DFT results

Compound, Symmetry, System, Functional, Remark, Threshold displacement energy for any permanent damage [eV], Displacement threshold energy Ed for creating a Frenkel pair of any atom [eV]
boron nitride, "F-43m, No. 216", "recoil event initiated on the nitrogen sublattice, bonded to 4 B, 184-atom cell at 0 K, kicked about 3° off [110], 33° from pointing at a bonded neighbour, on a line that passes 0.1 Å from the N atom 2.5 Å ahead", r²SCAN molecular dynamics, not checked against measurements, 28.4, 28.4